Simulation summary

PBEsol on HSE06 geometries predicts that a Mg–C defect pair (Mg_Si–Cᵢ) in 4H-silicon carbide (4H polytype, charge +1, spin 1/2, on the quasi-cubic site of Si, about Cs symmetry, nucleus: C with 3 C at 1.52 to 1.66 Å and 1 Mg at 1.91 Å, part of the defect and with the most spin) has an isotropic ¹³C hyperfine coupling constant of 136 MHz, a dipolar part of the ¹³C hyperfine interaction, (A∥ − A_iso)/2 of 45.8 MHz and a spin-up minus spin-down electron count in the atom's Voronoi cell of 0.430 electrons.